Calculated properties

amorphous InGaZnO4, O atom (bonded to 1 In and 2 Ga; 2.30 Å from the defect) at interstitial H (charge +1; as a hydroxyl; nearest metals Ga at 2.4 Å, Zn at 2.5 Å, Zn at 2.7 Å, Zn at 2.8 Å and Ga at 2.9 Å) by DFT (r2SCAN) (remark: not checked against measurements; a learned potential made the glass; includes a lasting rearrangement of the glass; without the cell's charged background, about 0.2 eV higher per unit of positive charge; with the core hole its sign may differ) → initial-state O 1s core-level binding energy shift relative to the O average in the defect-free film 0.13 eV, ΔEB(O 1s, initial state) with respect to the same site in the defect-free cell 0.00 eV